DFT results

crystal, space group, method, calculated band gap [eV]
disilyl telluride (Si2H6Te), Fmm2, r²SCAN+rVV10, 3.26